Crystal	Symmetry	System	Theory	Remark	Result
Rh	Fm-3m	adsorbed atomic O on the (111) surface, unreconstructed, with the A step (close-packed, with a square microfacet), on the vicinal (557) surface with terraces 13.1 Å wide, one O per 8.0 Å of step, with O at the step, in an fcc hollow, bonded to 1 Rh of the terrace and 2 Rh of the step's foot	DFT (PBEsol)	-	height above the unrelaxed step edge -0.89 Å; offset from the unrelaxed step edge towards the lower terrace 2.40 Å; shortest O-Rh distance 1.97 Å
encounter complex of Pt(CH₃)₂ and H₂O en route to the oxidative-addition product PtH(CH₃)₂(OH) in the gas phase	-	spin multiplicity 1	ωB97X-D3(BJ)	-	entropy at 298 K and 1 bar relative to the separated reactants -127.9 J/(mol K); total Hirshfeld charge on the first reactant's atoms -0.16 e
GaN	P63mc	Ga vacancy at the threading mixed (a+c) dislocation, Burgers vector 1/3⟨11-23⟩, line along [0001], glide plane (1-100), lowest core structure found, one defect per 10.4 Å of line	HSE06 on r2SCAN geometries	the same calculation in r2SCAN missed its lab check in Si; the core shifts or is rebuilt, so it depends on the defects' spacing; may not be converged with the cell's size; the clean core glided as it trapped holes; a neighbour fills the vacancy at the core or in the bulk	binding energy to the dislocation (positive if they attract, Fermi level 1 eV above the valence band) 6.63 eV; binding energy to the dislocation (positive if they attract, Fermi level 2.79 eV above the valence band) 3.96 eV
4H-silicon carbide	P6₃mc, no. 186	Hf replacing C (HfC), polytype 4H, h site, charge q = +2, relaxed off-site into a configuration resembling Hf_i–V_C, free-carrier scattering omitted, defect density 1e20/cm³, directional average	HSE06 (partly with r2SCAN force constants) + T-matrix and Boltzmann transport	the same calculation in r2SCAN missed its lab check on dopants that give free carriers; the defect's scattering is probably a little low; from a small supercell, whose images affect the defect strongly	lattice thermal conductivity at 200 K 138 W/(m K); lattice thermal conductivity at 400 K 79.0 W/(m K); lattice thermal conductivity at 600 K 60.5 W/(m K)
monoclinic HfO2	P21/c	interstitial N, net spin 1 μB at charge -2 and 0 μB at charge -3	DD-r2SCAN	one charge is never the lowest (negative U); the same atoms are lower as another defect; such values missed their lab check	emission width at 0 K (electron capture at charge -2) 0.46 eV
Si2CN4	Aea2	As on N's site, on the 8b site with 1 C neighbours at a mean 1.21 Å	r2SCAN meta-GGA	this charge state isn't settled	distance from the As atom to its nearest neighbour, C (charge -2) 1.91 Å; displacement of the As atom from the lattice site (charge -2) 0.59 Å
Al atom adsorbed on the surface of a freestanding 1T-ZrS₂ monolayer	-	-	rev-vdW-DF2	depends on the cell's size; not checked against measurements	binding energy of the free neutral atom to the sheet (positive if bound) 2.82 eV
Mo(110) (bcc) + 3.6 at./nm² Cl (random deposition + anneal)	-	averaged over 2 independent structures, in-plane cell area 112 Å²	r2SCAN meta-GGA	not checked against measurements	fraction of reflected electrons that keep their in-plane wavevector 0.55; fraction of electrons reflected into another band 0.30
O-vacancy defect near the interface of an amorphous HfO₂ film on amorphous In₃GaZn₂O₈	-	interface 2, depth 0.7 Å into a-In₃GaZn₂O₈, CN(Hf) = 1, CN(In) = 3	HSE06 hybrid DFT	one site in one model; one charge is only metastable; the glass itself may hold the carrier; not converged with the cell's size; a lower structure may be missing; this method missed its lab check; includes rebonding	vertical level above valence band of amorphous In3GaZn2O8 (charge +1 to +2) 1.01 eV; relaxation energy after the vertical transition (charge +1 to +2) 1.96 eV; mass-weighted displacement ΔQ between the charge states (+2/+1) 10.5 amu^½ Å
fivefold site of ScF₃(100)	-	ligand transfer F* + AlCl(CH3)2 → Cl* + AlF(CH3)2, which hands Cl to a top Sc atom (originally bonded to 5 F), simulation cell with a 1.62 nm² cross-section parallel to the surface	rev-vdW-DF2//r2SCAN+rVV10	not checked against measurements	adsorption energy before reaction (negative if bound) -1.92 eV; reaction energy (from the separated reactants to the separated products) -0.11 eV
amorphous indium gallium zinc oxide with an atomic ratio of In:Ga:Zn = 1:1:4	-	O atom (bonded to 1 In, 1 Ga and 2 Zn; 3.28 Å from the defect) at an O vacancy holding two H (charge +2; as one H on metal and a hydroxyl; the missing O was bonded to 4 Zn; nearest metals Zn at 2.0 Å, Zn at 2.3 Å, Zn at 2.3 Å, Zn at 2.3 Å and Zn at 3.5 Å)	r2SCAN meta-GGA	such values missed their lab check; a learned potential made the glass	quadrupole coupling C_Q of ¹⁷O -1.72 MHz; field-gradient asymmetry η 0.82
a-InGaZnO₄ with a surface OH coverage of 6.9 per nm²	-	tetrakis(dimethylamido)hafnium adsorbed on a full inhibitor layer of aniline (bound by aniline + OH* → C6H6N* + H2O; 4.3 per nm²), cell footprint 1.16 nm²	rev-vdW-DF2//r2SCAN+rVV10	not checked against measurements; one patch of a glass that a learned potential made; the slab has a lower form	molecular adsorption energy (negative if bound) -0.70 eV
the reaction IrH(PF3)4(g) + 1/16 chd(g) → Ir(s) + 4 PF3(g) + 3/8 CH4(g)	-	chd: 1,3-cyclohexadiene	r2SCAN+rVV10//rev-vdW-DF2	this method missed its lab check, putting depositions too far uphill	electronic reaction energy 2.58 eV; reaction free energy with each gas at 1 bar (200 °C) -0.14 eV; reaction free energy with each gas at 1 bar (300 °C) -0.67 eV; reaction free energy with each gas at 1 bar (400 °C) -1.18 eV
AlIr	Pm3̄m, no. 221	randomly placed Al atoms on Ir sites, defect-to-lattice-site ratio 6.1:100, corresponding to 12% of the iridium positions	r2SCAN on PBEsol geometries	-	rough share of the projected density of states at the Fermi level (on Ir) 97 %; rough share of the projected density of states at the Fermi level (on Al) 3 %
Si-Si bond cleavage in SiH₂(OH)-Si(OH)₃ (a cluster model of silicon) by HF in aqueous solution	-	associative attack at 1 molar etchant, with 3 more water molecules included explicitly	ωB97M-V/SMD//B3LYP-D4	this method missed its lab check	electronic energy of the reactant complex relative to the separated reactants -46.3 kJ/mol; electronic energy of the first transition state relative to the separated reactants (Si-F forms and 2 H transfers) 12.5 kJ/mol; electronic energy of the first intermediate relative to the separated reactants (adduct) -17.4 kJ/mol; electronic energy of the second transition state relative to the separated reactants (Si-Si breaks) 18.4 kJ/mol; electronic energy of the second intermediate relative to the separated reactants (with the bond broken and a new group on the center) 7.0 kJ/mol; electronic energy of the third transition state relative to the separated reactants (3 H transfers) 14.9 kJ/mol
CaSi	Cmcm	stoichiometric crystal	RPBE + transition-state theory with r2SCAN vibrations	the same calculation in r2SCAN missed its lab check on diffusion in compounds; a lower path may exist	Arrhenius activation energy at 300 °C of the net-transport (not tracer) diffusivity of Si (along a) 2.82 eV; log10 of the net-transport (not tracer) diffusivity of Si in cm²/s at 100 °C (along a) -38.4; log10 of the net-transport (not tracer) diffusivity of Si in cm²/s at 300 °C (along a) -25.1; log10 of the net-transport (not tracer) diffusivity of Si in cm²/s at 400 °C (along a) -21.4